DFT results

cubic Be4TiV (F-43m), +1.6% (110) biaxial strain / PBEsol / near-Fermi-level density of states (DOS, window half-width ≈ 0.2 eV) 0.739 states/eV per atom / spin polarization near EF -45.91 % / maximum atom-resolved spin moment 1.367 μB / E(ε) − E(0) 4.480 meV atom⁻¹ / avg. in-plane stress (+ = tension) 4.811 GPa
cubic VFeSb / SevenNet-l3i5 (machine-learned potential) / Hill-averaged shear modulus GH 30.04 GPa / VRH-averaged elastic modulus E 85.98 GPa / elastic stiffness constant C11 308.1 GPa / elastic stiffness constant C12 157.2 GPa / elastic stiffness constant C44 14.39 GPa / Poisson's ratio (Hill) 0.431
K4P3 (Cmcm) / PBE+D3(BJ) / calculated energy band gap 0.0 eV
cubic Na2InGa (F-43m) / PBEsol / calculated energy band gap 0.0 eV
rhombohedral BiInSb2Te6 (R3m), at 0.5 GPa / r2SCAN / calculated energy band gap 0.0 eV
W2SSe3, two-dimensional crystal / PBE / electron effective mass m* 0.36 m_0
orthorhombic InGa5As6 (Pmm2), sheared by +2.25% between the [001] and [100] axes / PBEsol (remark: doubtful: the gap is so narrow that the bands may be crossed or inverted) / calculated minimum direct band gap 0.124 eV
hexagonal SnC (P-6m2) / GW (G₀W₀@PBE) / calculated energy band gap 0.7 eV
Li3Mn4FeO8 (P-1) / r2SCAN / net spin moment 0.2 μB per atom
Fe4CoNi (Pm) / PET-OMat-S (machine-learned potential) (remark: without LO-TO splitting) / highest-frequency Γ mode without LO–TO splitting 298 cm⁻¹
orthorhombic AgCr2Ga3O8 (Pmna) / PBE+U / lattice constant a 6.068 Å / unit cell dimension b 6.470 Å / cell parameter along the c axis 8.079 Å
tetragonal CaPbZr2O6 (P4/mmm) / r2SCAN / calculated energy band gap 3.4 eV
rhombohedral Mg2CdZn3O6 (R3), [0001] axis strained uniaxially by -1.2% / HSE03 / calculated minimum direct band gap 2.725 eV
ZrNbC2 (R-3m) / r2SCAN / volume per atom 12 Å3/atom
tetragonal Sr2ZrSnO6 (I4/m) / r2SCAN / formation energy -3.1 eV atom⁻¹
monoclinic NaN3 (C2/m), at 1.5 GPa / HSE06@PBE / calculated minimum direct band gap 5.854 eV
Mg3CdO4 (Pm-3m), +2% biaxial strain in the (001) plane / PBEsol / E(ε) − E(0) 6.514 meV atom⁻¹ / avg. in-plane stress (+ = tension) 4.897 GPa
orthorhombic AlB3N2As2 (Pmm2) / rev-vdW-DF2 / calculated minimum direct band gap 0.997 eV
tetragonal AlTaO4 (I41md), +3% (001) biaxial strain / HSE06@PBE / calculated energy band gap 4.7 eV
rhombohedral Mg2SnSiO6 (R3), [0001] axis strained uniaxially by +2.4% / HSEsol / calculated minimum direct band gap 5.024 eV
cubic MgO2 / PET-OMat-S (machine-learned potential) / volume per atom 10 Å3/atom
monoclinic ScAlN2 (Cm), -1.5% (010) biaxial strain / r2SCAN (remark: doubtful) / electron effective mass m* 1.24 m_0
hexagonal NbTaN2 (P-6m2) / PET-OMat-S (machine-learned potential) / minimum optical phonon frequency ω_min at the Γ point (imaginary modes negative) 170.3 cm⁻¹
rock-salt AgI / HSE06@PBE / calculated minimum direct band gap 3.211 eV [experimental value: AgI (wurtzite, P63mc): band gap 2.8 eV (300 K)]
cubic CsPbBr3 (Pm-3m), +5.4% shear strain between [110] and [001] / PET-OMAD-S (machine-learned potential) / E(ε) − E(0) 1.192 meV atom⁻¹ / shear stress 0.189 GPa
monoclinic MgZnSi2N4 (Pc), at 20 GPa / AM05 / calculated energy band gap 4.2 eV
tetragonal Ba2TiRuO6 (P4/mmm), -3% (001) biaxial strain / LDA / net spin moment 0.0 μB per atom
orthorhombic InAl2BN4 (Amm2) / PBE+D3(BJ) / ρ_calc 3.451 g/cc / ⟨dNN⟩ 1.723 Å / lattice constant a 3.086 Å / unit cell dimension b 13.34 Å / cell parameter along the c axis 11.02 Å / mean bond length between the In site and its 3 nearest neighbours 1.923 Å
orthorhombic PbSnOCl2 (Pmmn) / PBEsol / ρ_calc 6.121 g/cc / ⟨dNN⟩ 2.485 Å / lattice constant a 8.945 Å / unit cell dimension b 8.958 Å / cell parameter along the c axis 5.591 Å / mean bond length between the Cl site and its 4 nearest neighbours 3.047 Å
monoclinic GaAl3N4 (Cm), +1.2% (001) biaxial strain / PET-OMat-S+D3(BJ) (machine-learned potential) / E(ε) − E(0) 3.661 meV atom⁻¹ / avg. in-plane stress (+ = tension) 4.489 GPa
La2TiGaO6 (P4/mmm) / MACE-MPA-0 (machine-learned potential) / Hill-averaged shear modulus GH 85.57 GPa / VRH-averaged elastic modulus E 223.9 GPa / elastic stiffness constant C11 317.8 GPa / elastic stiffness constant C12 133.1 GPa / elastic stiffness constant C13 139.7 GPa / elastic stiffness constant C33 292.4 GPa
zinc-blende ZnSe, [111] axis strained uniaxially by +1% / PBE / E(ε) − E(0) 0.787 meV atom⁻¹ / σ (uniaxial, tension positive) 0.989 GPa